Calculated properties

crystal	symmetry	theory	mean Bader charge on magnesium atoms [e]	mean Bader charge on zirconium atoms [e]	mean Bader charge on cobalt atoms [e]	mean Bader charge on platinum atoms [e]
MgZrCoPt intermetallic	No. 216	r²SCAN	1.59	1.63	-0.80	-2.41